DFT results

the gas-phase reaction AlF3 → AlF2 + F by optB88-vdW//PBE0-D3(BJ) (remark: not checked against measurements) => heat of reaction, ΔH, at 298 K 638.0 kJ/mol
gas-phase reaction Cr(hfac)3 + H2O → Cr(OH)(hfac)2 + Hhfac, hfac: hexafluoroacetylacetonato by r2SCAN-D4//PBE0-D3(BJ) (remark: not checked against measurements) => ΔrH(298 K) 147.7 kJ/mol
the gas-phase reaction TeH(OMe) → Te + MeOH by CCSD(T)//PBE0-D3(BJ) (remark: not checked against measurements; spin-orbit coupling is treated only roughly) => ΔrH(298 K) 39.2 kJ/mol
gas-phase reaction Zr(NHMe)4 → ZrH(NHMe)3 + HN=CH2 by ωB97M(2)//PBE0-D3(BJ) (remark: not checked against measurements) => ΔrH(298 K) 201.3 kJ/mol
gas-phase reaction CH3NCNCH3 → CH3NCN + CH3 by rev-vdW-DF2//PBE0-D3(BJ) => heat of reaction, ΔH, at 298 K 296.1 kJ/mol
gas-phase reaction Nb(N(CH3)2)5 → Nb(N(CH3)2)4 + N(CH3)2 by r2SCAN-D4//PBE0-D3(BJ) (remark: not checked against measurements) => heat of reaction, ΔH, at 298 K 212.8 kJ/mol
ligand-exchange pathway from NbCl5 + BH3 to NbHCl4 + BH2Cl in the gas phase by r2SCAN-D4//ωB97X-D3(BJ) (remark: not checked against measurements) => reaction enthalpy ΔH_r (298 K) 10.6 kJ/mol
gas-phase reaction SeH(iPr) → Se + C3H8 by r2SCAN-D4//PBE0-D3(BJ) (remark: not checked against measurements) => ΔrH(298 K) 166.9 kJ/mol
ligand-exchange pathway from AlCl3 + SiH(CH3)3 to AlHCl2 + SiCl(CH3)3 in the gas phase by PBE0-D3(BJ)//ωB97X-D3(BJ) (remark: not checked against measurements) => reaction enthalpy ΔH_r (298 K) 29.6 kJ/mol
gas-phase reaction PH2(OiPr) → PH3 + Me2CO by r2SCAN-D4//PBE0-D3(BJ) (remark: not checked against measurements) => ΔrH(298 K) 37.9 kJ/mol
gas-phase reaction WF6 + cyclo[OSiH2OSiH2OSiH2OSiH2] → W(OSiH2OSiH2OSiH2OSiH2F)F5, second reactant: a molecular model of a siloxane ring of four Si; surface modeled: silica by PW6B95-D3(BJ)//ωB97X-D3(BJ) (remark: not checked against measurements) => reaction enthalpy ΔH_r (298 K) -68.1 kJ/mol
gas-phase reaction Cu(P(CH3)3)Cp → Cu(P(CH3)3) + Cp by CCSD(T)//PBE0-D3(BJ) (remark: not checked against measurements) => heat of reaction, ΔH, at 298 K 404.2 kJ/mol
gas-phase reaction SbH2(OEt) → SbH3 + MeCHO by ωB97M(2)//PBE0-D3(BJ) (remark: not checked against measurements) => ΔrH(298 K) 65.8 kJ/mol
the gas-phase reaction Al(N(CH3)2)(C2H5)2 → AlH(C2H5)2 + CH3NCH2 by PBE0-D3(BJ) (remark: not checked against measurements) => heat of reaction, ΔH, at 298 K 194.4 kJ/mol, ΔS_rxn (298 K, 1 bar) 171 J/(mol K)
ligand-exchange pathway from CuCl + Zn(C2H5)2 to Cu(C2H5) + Zn(C2H5)Cl in the gas phase by CCSD(T)//ωB97X-D3(BJ) (remark: not checked against measurements) => reaction enthalpy ΔH_r (298 K) -20.3 kJ/mol
ligand-exchange pathway from ScCl3 + Si2H6 to ScHCl2 + SiH3SiH2Cl in the gas phase by r2SCAN-D4//ωB97X-D3(BJ) (remark: not checked against measurements) => reaction enthalpy ΔH_r (298 K) 143.5 kJ/mol
ligand-exchange pathway from RhCl(CO)2 + Si2H6 to RhH(CO)2 + SiH3SiH2Cl in the gas phase by PBE0-D3(BJ)//ωB97X-D3(BJ) (remark: not checked against measurements) => reaction enthalpy ΔH_r (298 K) 0.6 kJ/mol
gas-phase reaction Al(CH3CH(CH2)CH3)2(CH3) → Al(CH3CH(CH2)CH3)(CH3) + CH3CH(CH2)CH3 by PBE0-D3(BJ) (remark: not checked against measurements) => heat of reaction, ΔH, at 298 K 310.8 kJ/mol, ΔS_rxn (298 K, 1 bar) 195 J/(mol K)
the gas-phase reaction RuBr3 + SiH4 → RuHBr2 + SiH3Br by r2SCAN-D4//PBE0-D3(BJ) (remark: not checked against measurements) => ΔrH(298 K) -20.9 kJ/mol
gas-phase reaction Ru(C2H5)Cp(CO)2 → Ru(C2H5)(CO)2 + Cp by ωB97M(2)//PBE0-D3(BJ) (remark: not checked against measurements; far from the other functionals) => heat of reaction, ΔH, at 298 K 415.6 kJ/mol
gas-phase reaction WCl5 + SiH(OSiH3)3 → WHCl4 + SiCl(OSiH3)3, second reactant: a molecular model of a hydride; surface modeled: silica by PBE0-D3(BJ)//ωB97X-D3(BJ) (remark: not checked against measurements; strong spin-orbit coupling is left out) => reaction enthalpy ΔH_r (298 K) -19.4 kJ/mol
gas-phase reaction Rh(iPr-amd)(chd) + H2 → RhH(chd) + HiPr-amd, chd: 1,3-cyclohexadiene, iPr-amd: N,N'-diisopropylacetamidinato by PBE0-D3(BJ) (remark: not checked against measurements) => ΔrH(298 K) 142.5 kJ/mol, ΔS_rxn at 298 K and 1 bar 81 J/(mol K)
gas-phase reaction Ti(CH3)2Cp2 → Ti(CH3)2Cp + Cp by r2SCAN+rVV10//PBE0-D3(BJ) (remark: not checked against measurements) => heat of reaction, ΔH, at 298 K 327.5 kJ/mol
gas-phase reaction Mo(MeCp)(CO)2(NO) + Si(NH2)4 → Mo(NH2)(CO)2(NO) + Si(NH2)3(cyclo[C(CH3)CHCHCHCH]), second reactant: a molecular model of an amino group; surface modeled: silicon nitride by PBE0-D3(BJ)//ωB97X-D3(BJ) (remark: not checked against measurements) => reaction enthalpy ΔH_r (298 K) 263.7 kJ/mol
abstraction reaction WBr5 + SiH3 → WBr4 + SiH3Br in the gas phase by CCSD(T)//ωB97X-D3(BJ) (remark: the same calculation in ωB97M-V missed its lab check on transition metals' reaction enthalpies; strong spin-orbit coupling is left out) => reaction enthalpy ΔH_r (298 K) -197.7 kJ/mol
gas-phase reaction Zn(N(CH3)2)(C2H5) → Zn(C2H5) + N(CH3)2 by RPBE//PBE0-D3(BJ) (remark: not checked against measurements) => heat of reaction, ΔH, at 298 K 231.4 kJ/mol
gas-phase reaction Al(CH3)ClI → Al(CH3)I + Cl by ωB97M-V//PBE0-D3(BJ) (remark: not checked against measurements) => heat of reaction, ΔH, at 298 K 496.9 kJ/mol
gas-phase reaction SrCp2 + NH3 → SrCp(NH2) + CpH by PBE0-D3(BJ) (remark: not checked against measurements) => ΔrH(298 K) 158.1 kJ/mol, ΔS_rxn at 298 K and 1 bar 33 J/(mol K)
gas-phase reaction WOBr2 → WBr2 + O by optB88-vdW//PBE0-D3(BJ) (remark: not checked against measurements; a ground state's spin is unsure) => heat of reaction, ΔH, at 298 K 785.9 kJ/mol
gas-phase oxidative-addition pathway from Rh(CH2CHCH2)(CO)2 + H2 to RhH2(CH2CHCH2)(CO)2 by PBE0-D3(BJ)//ωB97X-D3(BJ) (remark: the same calculation in ωB97M-V missed its lab check on transition metals' reaction enthalpies; a species has a lower, rearranged form) => reaction enthalpy ΔH_r (298 K) 31.4 kJ/mol
gas-phase reaction Ti(N(CH3)2)3Cp → Ti(N(CH3)2)2Cp + N(CH3)2 by ωB97M-V//PBE0-D3(BJ) (remark: not checked against measurements; unsure, as CCSD(T) disagrees) => heat of reaction, ΔH, at 298 K 254.1 kJ/mol
gas-phase reaction CF4 → CF3 + F by r2SCAN-D4//PBE0-D3(BJ) => heat of reaction, ΔH, at 298 K 525.0 kJ/mol